Simulation summary

Within TASK, an O vacancy with added H near the interface of amorphous HfO2 on amorphous In2O3 (0.0 Å into the amorphous HfO2 from interface 1) (remark: one site in one model; one charge is only metastable; the glass itself may hold the carrier; the passivant doesn't stay bonded at the defect; the defect moves or rebonds away from this site; its depth differs with its charge; the same calculation in HSE06 missed its lab check) is found to have a trap energy ET − EV for the +3/+1 transition, with respect to the a-In2O3 valence band of 2.30 eV.